1. CaIrSi3 (I4mm, #107): r²SCAN E_f -0.7 eV per atom
2. Dy3Sb2Te(010) surface (Immm, #71): r²SCAN molecular NH3 adsorption energy (DFT, r2SCAN) -1.10 eV
3. NdRh3Si2 (Imma): r²SCAN incompressibility 183 GPa
4. Ba3ZnAl4 (P63mc): r²SCAN E_f -0.3 eV per atom